Computed values

Formula	Case	Functional	Remark	Result
Pd-for-Ta substitution in amorphous TaN	mean over sites	PBEsol on r2SCAN geometries	not checked against measurements; a learned potential made the glass; some hops differ from the host atom's; only 2 sites gave a value; sites were chosen for an easy hop of the host's atom	binding energy to a neighbouring Ta vacancy (positive if they attract) 0.10 eV
Ru on Ta's site in amorphous Ir45Ta55	mean over sites	RPBE on r2SCAN geometries	not checked against measurements; a learned potential made the glass; only 2 sites gave a value; sites were chosen for an easy hop of the host's atom	binding energy to a neighbouring Ta vacancy (positive if they attract) -0.78 eV; barrier to hop into a neighbouring Ta vacancy 0.70 eV